Simulation summary

Within hybrid DFT (HSE06), BiSb3Te6(010) surface (P21/m) (8.5 Å thin film) is found to have an electron affinity (EA) of 4.15 eV. Ti substituting for Sc (12-fold site) in Sc6Sn2Si (P31m) (1 in 18) was studied in DFT (r2SCAN), where its D(E) averaged from about 0.4 eV below to about 0.4 eV above EF equals 0.649 states/eV per atom, its spin polarization near the Fermi level equals -10.47 %, its net magnetic moment of the simulation cell (spin only) equals 16.82 Bohr magnetons and its highest spin moment of any atom equals 1.308 Bohr magnetons. Within DFT (r2SCAN), Zr3SiO (Cmcm) is found to have an E_f of -1.65 eV atom⁻¹. YScCu(101) surface (P4/nmm) (11.1 Å thin film) was studied in DFT (LDA), where its D(E) averaged from about 0.2 eV below to about 0.2 eV above EF equals 1.203 states/eV per atom. Within DFT (PBEsol), Rh substituting for Ge in Mn2CoGe (F-43m) (1 in 8) (remark: doubtful) is found to have an energy of substitution of 1.37 eV. ScPd7As2 (I4/mmm) was studied in DFT (r2SCAN), where its unit cell dimension a equals 4.011 angstrom and its c equals 20.27 angstrom. Within DFT (PBEsol), the (100) surface of TiNi8 (I4/mmm) (7.4 Å film) is found to have a magnetization M of 0.35 μB per atom. SrAu6Si(10-10) surface (R-3m) (3.9 Å thin film) was studied in r²SCAN+rVV10, where its workfunction equals 4.19 eV.